Simulation summary

| Crystal | Space group | System | Theory | Remark | Result |
|---|---|---|---|---|---|
| GaAl3B2N6 | Cm | neutral boron vacancy (site 2 of 2), 36-atom cell | PBEsol | - | total spin magnetic moment of the cell 1 μ_B; largest single-site spin moment (m_max) 0.310 μ_B |
| Sn3SiC4 | P-43m | neutral carbon vacancy, 32-atom cell | PBE | doubtful: the moment doesn't fit the electron count, so bands are partly filled on this k-mesh | total spin magnetic moment of the cell 0.640 μ_B; largest single-site spin moment (m_max) 0.292 μ_B |
| In2GaAlN4 | P3m1 | neutral indium vacancy (site 1 of 2), 32-atom cell | r2SCAN | - | total spin magnetic moment of the cell 3 μ_B; largest single-site spin moment (m_max) 0.650 μ_B |
| In4Al4As3Sb5 | Cm | neutral indium antisite on the antimony site (site 3 of 5), 48-atom cell | r²SCAN+D4 | doubtful: the moment doesn't fit the electron count, so bands are partly filled on this k-mesh | total spin magnetic moment of the cell 1.111 μ_B; largest single-site spin moment (m_max) 0.088 μ_B |
| BiSbSTe2 | - | substitutional arsenic on the tellurium site (next to 3 Sb) in a sheet, 7.14% As | PBE | doubtful: the moment doesn't fit the electron count, so bands are partly filled on this k-mesh | total spin magnetic moment of the cell 0.623 μ_B; largest single-site spin moment (m_max) 0.092 μ_B |
| CsK3Br4 | Im-3m | substitutional selenium on the bromine site, 25% Se | PBEsol | - | total spin magnetic moment of the cell 1 μ_B; largest single-site spin moment (m_max) 0.482 μ_B |
| B1 LiBr | - | substitutional manganese on the lithium site, 3.7% Mn | PBE | doubtful: the moment doesn't fit the electron count, so bands are partly filled on this k-mesh | total spin magnetic moment of the cell 4.25 μ_B; largest single-site spin moment (m_max) 3.682 μ_B |
| Mo4S5Se3 | P3m1 | substitutional iron on the molybdenum site (site 3 of 4), 25% Fe | rev-vdW-DF2 | doubtful: the moment doesn't fit the electron count, so bands are partly filled on this k-mesh | total spin magnetic moment of the cell 1.336 μ_B; largest single-site spin moment (m_max) 1.329 μ_B |
| LiNiVO4 | Cmcm | substitutional cadmium on the lithium site, 1 in 4 | vdW-DF-C09 | - | total spin magnetic moment of the cell 7 μ_B; largest single-site spin moment (m_max) 1.438 μ_B |
| YBi2O4Br | P4/mmm | S substituting for Br, 1 in 4 | PBE | doubtful: the moment doesn't fit the electron count, so bands are partly filled on this k-mesh | total spin magnetic moment of the cell 0.843 μ_B; largest single-site spin moment (m_max) 0.254 μ_B |
| MgCdSn2O6 | R3 | neutral Cd vacancy, 40-atom cell | PBEsol | - | total spin magnetic moment of the cell 2 μ_B; largest single-site spin moment (m_max) 0.237 μ_B |
| Sn3Si3N8 | P-6 | substitutional sulfur on the nitrogen site (next to 3 Si), 1 in 16 | mBJ | doubtful | total spin magnetic moment of the cell 0.193 μ_B; largest single-site spin moment (m_max) 0.011 μ_B |
| SnGeO4 | Cmmm | neutral germanium vacancy, 24-atom cell | optB86b-vdW | - | total spin magnetic moment of the cell 3.984 μ_B; largest single-site spin moment (m_max) 0.473 μ_B |
| GaAlP2 | P-4m2 | neutral phosphorus vacancy, 32-atom cell | PBE | doubtful | total spin magnetic moment of the cell 0.448 μ_B; largest single-site spin moment (m_max) 0.045 μ_B |
| ZrTi3O8 | C222 | neutral titanium interstitial, 36-atom cell | PBE | doubtful | total spin magnetic moment of the cell 2 μ_B |
| tetragonal MgF2 | - | substitutional oxygen on the fluorine site, under -2.4% of biaxial strain in the (001) plane, 25% O | PBEsol | - | total spin magnetic moment of the cell 1 μ_B; largest single-site spin moment (m_max) 0.712 μ_B |
| delafossite AgAlO2 | R-3m | neutral Ag vacancy, 28-atom cell | r2SCAN | - | total spin magnetic moment of the cell 1 μ_B; largest single-site spin moment (m_max) 0.096 μ_B |
| GeAsSe | - | substitutional indium on the germanium site (site 2 of 2) in a sheet, 1 in 8 | r²SCAN+D3(BJ) | doubtful | total spin magnetic moment of the cell 1 μ_B |
| In3GaSe2S2 | R3m | Cl substituting for Se (next to 3 In), 1 in 8 | PBE+D3(BJ) | doubtful: the moment doesn't fit the electron count, so bands are partly filled on this k-mesh | total spin magnetic moment of the cell 0.708 μ_B; largest single-site spin moment (m_max) 0.073 μ_B |
| cubic BaSnO3 | - | substitutional vanadium on the tin site, 1 in 8 | r2SCAN | - | total spin magnetic moment of the cell 0.926 μ_B; largest single-site spin moment (m_max) 0.989 μ_B |
| Al2PAs | R3m | neutral P vacancy, 28-atom cell | PBEsol | - | total spin magnetic moment of the cell 1 μ_B; largest single-site spin moment (m_max) 0.055 μ_B |
| MgZnSiO4 | Imma | neutral silicon vacancy, 28-atom cell | PBEsol | - | total spin magnetic moment of the cell 3.994 μ_B; largest single-site spin moment (m_max) 0.374 μ_B |
| InGaS2 | P-6m2 | substitutional cadmium on the indium site, 1 in 8 | LDA | doubtful | total spin magnetic moment of the cell 0.001 μ_B; largest single-site spin moment (m_max) 0.000 μ_B |
| ScGa2AlO6 | R3 | neutral gallium vacancy (site 2 of 2), 40-atom cell | PBE | - | total spin magnetic moment of the cell 3 μ_B; largest single-site spin moment (m_max) 0.428 μ_B |